SrSnS3 (space group Pnma, no. 62) / r²SCAN / density-of-states mass of conduction electrons 1.3 m_e / effective density of states for electrons at T = 300 K 3.6e+19 per cm³ / energy separation to the next conduction band 0.00 eV / mh 1.0 m_e / valence-band density-of-states effective mass 3.2 m_e / VB effective density of states at 300 K 1.4e+20 per cm³
MgMn6O12 (space group Cc, no. 9) / r2SCAN+U / heat of formation -2.01 eV atom⁻¹